First-principles data

Calculations on an N atom (bonded to 2 C and Hf; one of 2 alike) of intact adsorbed Hf(NMe2)4 on clean m-HfO₂(001) (at a coverage of 0.95/nm²) with r2SCAN+rVV10 (remark: the surface is metastable, as it has a lower form; partly dissociated, with a bond stretched by over 18%; includes a rearrangement of the slab) yield a length of the shortest nitrogen–carbon bond of 1.45 angstrom, a length of the longest nitrogen–carbon bond of 1.46 angstrom, a length of the N–Hf bond of 2.07 angstrom and a perpendicular height above the outermost heavy atom of the adsorbate-free substrate of 2.8 angstrom. Calculations on an N atom (in C9H24HfN3; bonded to 2 C and Hf; one of 3 alike) of the adsorbed product of the step O-H* + Hf(NEtMe)4 → O-Hf(NEtMe)3* + HNEtMe on hydroxylated wurtzite ZnO(10-10), with 3.0 terminal OH, 3.0 bridging OH and 3.0 H2O per nm² (coverage 0.75 per nm²) with r2SCAN+rVV10 (remark: the product may have lower forms) yield a length of the shortest nitrogen–carbon bond of 1.45 angstrom, a length of the longest nitrogen–carbon bond of 1.46 angstrom, a length of the N–Hf bond of 2.07 angstrom and a perpendicular height above the outermost heavy atom of the adsorbate-free substrate of 2.3 angstrom. Calculations on an N atom (in C6H18N3Zr; bonded to 2 C and Zr; one of 3 alike) of reacted Zr(NMe2)4 (split into C6H18FN3Zr (with F from the slab, with no bond to the surface) and C2H6N (on Si)) on β-Si3N4(0001) with 6.0 F and 6.0 NH per nm² (coverage 0.67 per nm²) with r2SCAN+rVV10 (remark: other products may be lower) yield a length of the shortest nitrogen–carbon bond of 1.44 angstrom, a length of the longest nitrogen–carbon bond of 1.45 angstrom, a length of the N–Zr bond of 2.03 angstrom and a perpendicular height above the outermost heavy atom of the adsorbate-free substrate of 3.2 angstrom. With r2SCAN+rVV10, we obtain for an N atom (bonded to 2 C and Sn, and to Ni of the surface; one of 2 alike) of intact adsorbed Sn(NMe2)4 on NiSi(010) (clean surface, Pnma indexing, b = shortest axis) (at a coverage of 0.44/nm²) (remark: the thin slab distorts; the surface is metastable, as it has a lower form; at best metastable, as a reacted form is lower) a length of the shortest nitrogen–carbon bond of 1.46 angstrom, a length of the longest nitrogen–carbon bond of 1.47 angstrom, a length of the N–Sn bond of 2.35 angstrom, a N–Ni(surf) bond length of 2.01 angstrom and a perpendicular height above the outermost heavy atom of the adsorbate-free substrate of 2.2 angstrom. With r2SCAN+rVV10, we obtain for an N atom (in C12H29N3Ta; bonded to 2 C and Ta, and to Ga of the surface) of the adsorbed product of the step O-H* + Ta(NtBu)(NEt2)3 → O-Ta(NtBu)(NEt2)2* + HNEt2 on amorphous InGaZnO4 with 6.9 OH per nm² (coverage 0.86 per nm²) (remark: one small patch, and a learned potential made the glass; the surface is metastable, as it has a lower form; the product may have lower forms) a length of the shortest nitrogen–carbon bond of 1.49 angstrom, a length of the longest nitrogen–carbon bond of 1.50 angstrom, a length of the N–Ta bond of 2.28 angstrom, a N–Ga(surf) bond length of 1.98 angstrom and a perpendicular height above the outermost heavy atom of the adsorbate-free substrate of 0.9 angstrom.